Simulation summary

LDA predicts that CaSn2N2 (R-3m) has a heat of formation of -0.73 eV atom⁻¹.

PBEsol+D3(BJ) predicts that Be3Hg2MgS6 (Cm) (remark: doubtful: it includes the strain energy of another functional's geometry) has a heat of formation of -0.85 eV atom⁻¹.

WC gives Ru2TaSb (P4/mmm) (remark: doubtful: it includes the strain energy of another functional's geometry) a heat of formation of -0.06 eV atom⁻¹.

PET-MAD-S 1.6 (machine-learned potential) gives CaInF6 (Fm-3m) a heat of formation of -2.86 eV atom⁻¹.

MS-B86bl predicts that Cu3O (P-31m) (remark: doubtful: it includes the strain energy of another functional's geometry) has a heat of formation of -0.11 eV atom⁻¹.

r2SCAN predicts that HgBeGeTe4 (I-4) has a heat of formation of -0.20 eV atom⁻¹.

SevenNet-0 (machine-learned potential) predicts that SnInO2 (R-3m) has a heat of formation of -1.28 eV atom⁻¹.

HSE06 predicts that InSc2Al (P4/mmm) (remark: doubtful: it includes the strain energy of another functional's geometry) has a heat of formation of -0.49 eV atom⁻¹.

PBEsol gives SnInLi6 (P-6m2) a heat of formation of -0.29 eV atom⁻¹.

r2SCAN predicts that AlGaB3N5 (R3m) has a heat of formation of -0.90 eV atom⁻¹.

r2SCAN gives VSi (P213) a heat of formation of -0.45 eV atom⁻¹.

WC predicts that NiCaGe (P4/nmm) has a heat of formation of -0.57 eV atom⁻¹.

In the lab, KNO2 (rhombic) shows a formation enthalpy of -88.39 kcal/mol (298 K). SevenNet-0+D3(BJ) (machine-learned potential) gives KNO2 (C2) a heat of formation of -1.06 eV atom⁻¹.

PET-OMAD-S (machine-learned potential) predicts that AlIn4P2Sb3 (R3m) has a heat of formation of -0.11 eV atom⁻¹.

RPA@r²SCAN predicts that RbTlSe (F-43m) has a heat of formation of -0.75 eV atom⁻¹.

Experiment gives ZrSiO4 (zircon, I41/amd) a formation enthalpy of -2033.4 kJ/mol (298 K). r2SCAN predicts that ZrSiO4 (I-4m2) has a heat of formation of -3.12 eV atom⁻¹.